a free-standing (011) film of 8 cation layers cut from monoclinic (P21/c) HfO2, with 4 H2O taken up on each face per 37 Å² cell by r2SCAN+rVV10 (remark: not checked against measurements) => average bond length of surface OH bridging 3 metal atoms 2.26 Å, average Bader charge of surface OH bonded to 3 cations -0.69 e, Bader charge averaged over surface H₂O species that bind no cation -0.03 e, average M–H₂O bond length for surface H₂O coordinated to 1 cation 2.29 Å, average Bader charge on surface H₂O species coordinated to 1 metal atom -0.01 e
M-phase (P21/c) ZrO₂ (110) film with 8 layers of metal ions and vacuum on both sides, after adsorption of 3 HF per 39 Å² on each of the two surfaces by r2SCAN+rVV10 (remark: not checked against measurements) => average bond length of surface OH bridging 3 metal atoms 2.29 Å, average Bader charge of surface OH bonded to 3 cations -0.69 e, average M–H₂O bond length for surface H₂O coordinated to 1 cation 2.23 Å, average Bader charge on surface H₂O species coordinated to 1 metal atom 0.05 e
slab model of the tetragonal Hf₀.₅Zr₀.₅O₂ (101) surface (P42/nmc, free-standing, 5 cation layers), indices based on a 3.6 × 3.6 × 5.2 Å unit cell, layered Hf/Zr ordering, 5 adsorbed H₂O per face, 45 Å² surface cell by r2SCAN+rVV10 (remark: not checked against measurements; some molecules are loosely bound and turn easily; sensitive to the arrangement of H) => mean bond distance of OH bridging 3 cations on the side with the lower vacuum level 2.35 Å, atoms-in-molecules (AIM) charge averaged over OH species bonded to 3 cations on the face with the lower-lying vacuum level -0.71 e, mean Bader charge of H2O bound to no cations (at the face with the lower vacuum level) -0.01 e, average bond distance d_avg on the lower-vacuum-level face for H₂O coordinated by 1 cation 2.47 Å, atoms-in-molecules (AIM) charge averaged over H₂O species bonded to 1 cation on the face with the lower-lying vacuum level -0.02 e